First-principles data

1. hafnium nitride (I4/mmm, tetragonal), neutral Hf-site vacancy (V(Hf)), -1% biaxial strain in the (001) plane, 32-atom supercell: GGA-PBEsol mean outward shift of the defect site's first shell of neighbours 0.040 Å, largest shift of a host atom 0.054 Å
2. ZnIrHfCa (F-43m, cubic), neutral Zn-on-Hf antisite defect (Zn(Hf)), supercell of 32 atoms: GGA-PBEsol mean outward shift of the defect site's first shell of neighbours 0.087 Å, largest shift of a host atom 0.150 Å
3. Pb7S5Te2 (P-1), neutral Pb-on-S antisite (site 3 of 3), 28-atom cell: GGA-PBEsol mean outward shift of the defect site's first shell of neighbours 0.118 Å, largest shift of a host atom 0.218 Å
4. CuAu-ordered silver indium selenide, neutral Ag-on-In antisite defect (Ag(In)), supercell of 32 atoms: GGA-PBEsol mean outward shift of the defect site's first shell of neighbours -0.044 Å, largest shift of a host atom 0.069 Å
5. lithium peroxide (P-62m, hexagonal), neutral O-site vacancy (V(O)) (site 1 of 2), supercell of 36 atoms: GGA-PBEsol mean outward shift of the defect site's first shell of neighbours -0.053 Å, largest shift of a host atom 0.397 Å
6. NbVN2 (Pmm2), neutral V-on-Nb antisite, 32-atom cell: GGA-PBE mean outward shift of the defect site's first shell of neighbours -0.042 Å, largest shift of a host atom 0.048 Å
7. TaTi3Si4 (Pmmm), neutral Ti-on-Si antisite (site 2 of 2), 32-atom cell: GGA-PBE mean outward shift of the defect site's first shell of neighbours -0.013 Å, largest shift of a host atom 0.178 Å
8. SnSi5 (P2_1/m, monoclinic), neutral Si-site vacancy (V(Si)) (site 1 of 5), supercell of 24 atoms: r²SCAN mean outward shift of the defect site's first shell of neighbours -0.433 Å, largest shift of a host atom 0.741 Å